protolytic elimination of CH₄ from In(CH₃)₃ + CH₃CH₂OH to form In(CH₃CH₂O)(CH₃)₂ in the gas phase by PW6B95-D3(BJ)//ωB97X-D3(BJ) → heat of reaction ΔH at 298 K -75.0 kJ/mol
protolytic elimination of HBr from SiBr₄ + (CH₃)₃CNH₂ to form SiBr₃NHC(CH₃)₃ in the gas phase by r2SCAN-D4//ωB97X-D3(BJ) → heat of reaction ΔH at 298 K 6.4 kJ/mol
gas-phase protonolysis of (EtCp)Rh(CO)2 by CH₃OH, giving Rh(CH₃O)(CO)₂ and EtCpH, EtCpH: 1-ethylcyclopentadiene by PBE0-D3(BJ)//ωB97X-D3(BJ) (remark: the same calculation in ωB97M-V missed its lab check on transition metals' reaction enthalpies) → heat of reaction ΔH at 298 K 176.9 kJ/mol
protolytic elimination of CH₃OH from Ta(CH₃O)₃(OH)₂ + H₂O to form Ta(CH₃O)₂(OH)₃ in the gas phase by ωB97M-V//ωB97X-D3(BJ) (remark: this method missed its lab check on transition metals' reaction enthalpies) → heat of reaction ΔH at 298 K 9.1 kJ/mol, ΔG_rxn (100 °C, 1 bar) 6.6 kJ/mol, ΔG_rxn (200 °C, 1 bar) 5.3 kJ/mol, ΔG_rxn (300 °C, 1 bar) 3.9 kJ/mol, ΔG_rxn (400 °C, 1 bar) 2.3 kJ/mol
gas-phase oxidative addition Rh(hfac)(CO)2 + N2H4 → Rh(hfac)(NH2)2(CO)2, hfac: hexafluoroacetylacetonate by ωB97M-V//ωB97X-D3(BJ) (remark: this method missed its lab check on transition metals' reaction enthalpies; a species has a lower, rearranged form) → heat of reaction ΔH at 298 K 23.8 kJ/mol, ΔG_rxn (100 °C, 1 bar) 81.2 kJ/mol, ΔG_rxn (200 °C, 1 bar) 96.5 kJ/mol, ΔG_rxn (300 °C, 1 bar) 111.3 kJ/mol, ΔG_rxn (400 °C, 1 bar) 125.8 kJ/mol
gas-phase oxidative addition Pt(CH3)2(cod) + H2S → PtH(CH3)2(cod)(SH), cod: 1,5-cyclooctadiene by PW6B95-D3(BJ)//ωB97X-D3(BJ) (remark: the same calculation in ωB97M-V missed its lab check on transition metals' reaction enthalpies; the path may end in a higher isomer of the product) → heat of reaction ΔH at 298 K 30.9 kJ/mol
gas-phase ligand-exchange reaction NbI₅ + SiH₂Cl₂ → NbHI₄ + SiHCl₂I by r2SCAN-D4//ωB97X-D3(BJ) (remark: not checked against measurements) → heat of reaction ΔH at 298 K 8.2 kJ/mol
protolytic elimination of HCl from Nb(CH₃)₃Cl₂ + HI to form Nb(CH₃)₃ClI in the gas phase by CCSD(T)//ωB97X-D3(BJ) (remark: the same calculation in ωB97M-V missed its lab check on transition metals' reaction enthalpies) → heat of reaction ΔH at 298 K 11.3 kJ/mol